PBEsol run on LaMnCo2 (R-3m) (remark: without LO-TO splitting) finished: highest zone-center phonon = 274 cm-1